Simulation summary

amorphous InGaZnO4 (cooled at 3 K/ps), Ga atom (bonded to 4 O; to 5 O without the defect; 3.45 Å from the defect) at interstitial H (charge -1; as H on metal; nearest metals In at 1.8 Å, Ga at 2.1 Å, Ga at 2.6 Å, Ga at 2.8 Å and Ga at 2.8 Å) by DFT-r2SCAN (remark: such values missed their lab check; a learned potential made the glass; usually not the lowest form at this charge; includes a lasting rearrangement of the glass) → quadrupole coupling C_Q of ⁷¹Ga -19.8 MHz, field-gradient asymmetry η 0.59
hydroxylated α-Al2O3(0001), with 15.3 bridging OH per nm², band of the bend of OH bonded to two Al and Hf (mixed with the rock of CH3 bonded to O; the highest in wavenumber of 3 such; one mode per cell) at the reacting site after the step O-H* + Hf(MeCp)2Me(OMe) → O-Hf(MeCp)2(OMe)* + CH4, 1.4 nm² cell by DFT-PBEsol (remark: not checked against measurements; the product may have lower forms) → infrared intensity (per cell, field normal to the surface) 1.2 km/mol
B2 RuAl (Pm-3m), Nb on Ru's site by DFT-PBEsol (remark: not checked against measurements) → change in formation energy at a hydrostatic volume change of -1.5% 142 meV, change in formation energy at a hydrostatic volume change of +1.5% -139 meV, change in formation energy at -2% biaxial strain in the (001) plane 185 meV, change in formation energy at +2% biaxial strain in the (001) plane -205 meV, change in formation energy at -1% strain under uniaxial stress along [100] 32 meV, change in formation energy at +1% strain under uniaxial stress along [100] -35 meV
bare (110) face of molybdenum, reaction [C5H14NSi]* + Mo(NtBu)2(NMe2)2 → NMe2* + [C5H14NSi]Mo(NtBu)2(NMe2)* (Mo(NtBu)2(NMe2)2 = bis(tert-butylimido)bis(dimethylamido)molybdenum) at a full inhibitor layer of (dimethylamino)trimethylsilane (bound by SiMe3(NMe2) → SiC5H14N* + ½ H2; 2.0 per nm²), surface cell area 1.54 nm² by r²SCAN+rVV10 → reacting Mo-N distance at the transition state (shortest of 3) 2.43 Å, reacting Mo-N distance at the transition state (longest of 3) 2.92 Å
bare C54-TiSi2(001), O atom (in CO; bonded to C) of reacted CoCp(CO)2 (split into C5H5Co (on Si and Ti), CO (on Ti) and CO (on Si and Ti)), coverage 0.64 per nm² by r²SCAN+rVV10 (remark: the thin slab distorts; the surface is metastable, as it has a lower form; other products may be lower) → bond length O-C 1.15 Å, height above the adsorbate-free surface's top heavy atom 3.1 Å
the aqueous oxidation of the Ge-H bond of GeH(GeH3)F-H (a cluster model of germanium) by peracetic acid, 3 further explicit waters, etchant at 1 mol/L, multistep oxidation by ωB97M-V/SMD//B3LYP-D4 (remark: this method missed its lab check; the change with temperature is unreliable; B3LYP-D4 and ωB97M-V disagree, so the saddle may be misplaced; probably too high, as this functional overestimates saddles with a long O-O bond; ωB97M-V's barriers for Ge and SiGe are far above those from measured etch rates) → Gibbs energy barrier at 80 °C (largest rise from the reactants or any minimum reached first) 142.8 kJ/mol, log10 of the Eyring rate per bond in s⁻¹ (80 °C, 1 mol/L of etchant) -8.3
reaction Al(EtCp)Cl* → AlCl* + (EtCp)* on Al/Ir-terminated IrAl(110) by rev-vdW-DF2 → Al-C distance in the transition state (breaking bond) 2.46 Å, magnitude of the transition state's imaginary frequency (rigid slab) 95 cm-1, net Bader charge on the adsorbate in the transition state 0.66 e, zero-point correction to the forward barrier -0.03 eV
amorphous TiO2 with 4.1 OH/nm², inhibitor layer of trimethoxy(propyl)silane (bound by Si(nPr)(OMe)3 + H* → SiC5H13O2* + CH4O), surface cell area 1.46 nm² by r²SCAN+rVV10 (remark: this method missed its lab check on layers' densities and losses; one patch of a glass that a learned potential made; sensitive to the site) → saturation coverage (until sites run out or further molecules gain over 0.8 eV less than the first) 2.0 molecules per nm²